First-principles data

At the HSE06 level, Ba₄Sb₂O₉ (space group P2₁/c) shows a calculated band gap of 3.70 eV.

According to r²SCAN, In3Ti2N5 (space group P3) has a volume of 13.5 Å³ per atom.

At the r²SCAN level, MnGeO₄ (space group P2/c) shows a shear modulus of 151 GPa and a Young's modulus of 376 GPa.

According to r²SCAN, Re₂Si (space group Pnma) has a bulk modulus of 319 GPa.

At the r²SCAN level, MnPd2Au2 (space group C2/m) shows a volume of 15.9 Å³ per atom.

At the spin-polarised G0W0@HSE06 level, Fe₃MoO₆ (space group R3̄) (start: HSE06) shows a margin from the conduction edge up to the lowest empty d level by G0W0 from HSE06 of 0.00 eV.

According to r²SCAN, Al₃NbO₆ (space group C2/m) has a volume of 10.0 Å³ per atom.

At the r²SCAN+DMFT at 600 K with a fixed double counting, paramagnetic level, Ta3Mn2GaN (space group Fd-3m) (double counting: fixed, bands: r2scan, kelvin: 600) shows a paramagnet's gap by DMFT of 0.0 eV, a mass enhancement by DMFT of 1.48, an electronic heat capacity coefficient γ by DMFT, per formula unit of 21.2 mJ/(mol K²), a lasting local moment by DMFT of 0.61 μB and an instantaneous local moment by DMFT of 2.11 μB.

At the r²SCAN+rVV10 level, VCr₂CoAs₃ (space group P3̄m1) shows a volume of 15.1 Å³ per atom.

According to r²SCAN+U, CuCrTiO₄ (space group C2/m) has an energy of formation of -2.36 eV per atom.

At the r²SCAN+rVV10 level, FeGa₃O₆ (space group R3m) shows a shear modulus of 41 GPa and a Young's modulus of 111 GPa.

According to r²SCAN, AsP (space group P213) has a net moment of 0.00 μB per atom.